With r2SCAN+rVV10, we obtain for FePd2O6 [P-31m] a unit cell dimension a of 5.213 Å, a unit-cell parameter c of 4.150 Å, a mass density of 6.202 g/cc, an average nearest-neighbour interatomic distance of 1.964 Å and an average spacing between adjacent layers of 4.150 Å.
Calculations on Co on the Pt site (site 4 of 4) in ScFe2Pt9 [P4/mmm, tetragonal] (2.78% Co) with r2SCAN (remark: not the ground state) yield a unit cell dimension a of 3.916 Å, a unit-cell parameter c of 11.74 Å, an average distance from the dopant site to its 12 nearest neighbors of 2.739 Å and a relative variation of the volume per atom of -0.422 %.
Calculations on Br on the Se site (site 2 of 4) in HfSnS2Se2 [P3m1, trigonal] (1 in 16) with r2SCAN+D3(BJ) yield a unit cell dimension a of 3.726 Å, a unit-cell parameter c of 24.36 Å, an average distance from the dopant site to its 3 nearest neighbors of 2.866 Å and a relative variation of the volume per atom of 0.444 %.
With r2SCAN, we obtain for Fe on the Ti site in LT-TiPtGe (1 in 8) a unit cell dimension a of 5.944 Å, an average distance from the dopant site to its 4 nearest neighbors of 2.581 Å and a relative variation of the volume per atom of -0.175 %.
With r2SCAN, we obtain for Nb on the Hf site in HfTi4Al2C3 [R3m, rhombohedral] (1 in 4) a unit cell dimension a of 3.102 Å, a unit-cell parameter c of 48.85 Å, an average distance from the dopant site to its 3 nearest neighbors of 2.174 Å and a relative variation of the volume per atom of -0.729 %.
Calculations on Pb on the Hf site in HfZrN2 [P-6m2, hexagonal] (1 in 9) with r2SCAN yield a unit cell dimension a of 3.191 Å, a unit-cell parameter c of 5.478 Å, an average distance from the dopant site to its 6 nearest neighbors of 2.501 Å and a relative variation of the volume per atom of 2.471 %.
With r2SCAN, we obtain for Sc on the Y site in YRhSb [F-43m, cubic] (1 in 8) a unit cell dimension a of 6.495 Å, an average distance from the dopant site to its 4 nearest neighbors of 2.721 Å and a relative variation of the volume per atom of -1.224 %.
With r2SCAN, we obtain for Pt on the Pd site in Pd3Te8 [R-3, rhombohedral] (1 in 9) a unit cell dimension a of 9.507 Å, a unit-cell parameter c of 10.80 Å, an average distance from the dopant site to its 6 nearest neighbors of 2.746 Å and a relative variation of the volume per atom of -0.042 %.